First-principles data

B2 LiTl, crystal structure from r2SCAN; r2SCAN+SOC; ballistic conductance per unit area across the (001) plane 0.597 ×10¹⁵ S/m²; ballistic conductance per unit area across the (110) plane 0.696 ×10¹⁵ S/m²; ballistic conductance per unit area across the (111) plane 0.753 ×10¹⁵ S/m²
Nb [Im$\bar{3}$m]; DFT (r2SCAN) (remark: not checked against measurements); area-normalised bulk conductance in the ballistic limit ([011] direction, 300 K) 1.85 ×10¹⁵ S/m²
layered hexagonal Zn$_{0.67}$Mg$_{0.33}$O, held flat, with Sn substituted on 2.08% of cation sites and 2.08% of cation sites left vacant for charge compensation, cell and ions relaxed to zero stress, single Zn$_{30}$Mg$_{16}$SnO$_{48}$ SQS cell; DFT-PBEsol (remark: the same calculation in HSE06 missed its lab check); computed VBM–CBM gap (counting any defect levels) 1.37 eV
gaseous PtHMe3⁺, doublet, cation of: hydridotrimethylplatinum; ωB97X-D3(BJ); centre-to-ligand Pt–H distance 1.510 Å; shortest distance from the central platinum atom to a ligand carbon atom 2.015 Å; largest Pt–C separation between centre and ligand 2.138 Å; smallest ∠(C–Pt–C) 92 deg; largest carbon–platinum–carbon bond angle 137 deg; smallest C–Pt–H bond angle 91 deg